Calculated properties

[AM05] La3Ge (Pm-3m): Poisson's ratio (Hill average) = 0.260, longitudinal speed of sound in a polycrystal = 3.453 km/s, transverse speed of sound in a polycrystal = 1.967 km/s, elastic Debye temperature = 215.0 K
[GGA-PBEsol] Pb6CdTe7 (No. 139): hole mass (harmonic mean over directions) = 0.180 m_e, shear modulus (Hill average) = 25.66 GPa, Young's modulus (Hill average) = 64.67 GPa, elastic constant C11 = 77.63 GPa, elastic constant C12 = 47.89 GPa
[HSE06+D3(BJ)] VZrPtS6 (No. 156): magnetic moment = 0.11 μB/atom
[r²SCAN] Zr4AlC2As (No. 187): volume = 17.0 Å³/atom
[LDA] TlAl3P4 (No. 156): elastic Debye temperature = 384.8 K
[r²SCAN+rVV10] Sn2Te3 (R-3m): lowest optical phonon at the zone centre (negative if imaginary) = 40.24 cm⁻¹
[MGGAC] InGa4P3As2 (No. 160), +1.5% uniaxial strain along [11-20], other dimensions held: calculated band gap = 1.73 eV
[HSEsol] Sc3ZnAl2 (No. 123), -1.5% biaxial strain in the (110) plane (remark: without LO-TO splitting): highest zone-center phonon = 309 cm-1
[r²SCAN] FeInF6 (No. 148) (remark: not the ground state): formation energy = -2.70 eV/atom
[HSE06] SnHg3ZnTe5 (No. 160): calculated smallest direct gap = 0.733 eV, hole mass (harmonic mean over directions) = 0.422 m_e
[optB86b-vdW] Ca6MgCd3In2 (No. 107): density of states within about 0.4 eV of the Fermi level = 0.612 states/eV per atom
[HSE06+BSE] gallium monosulfide (No. 58): refractive index at 589 nm with excitons = 3.215 [lab value: GaS (P63/mmc): refractive index 2.715 (at 633 nm)]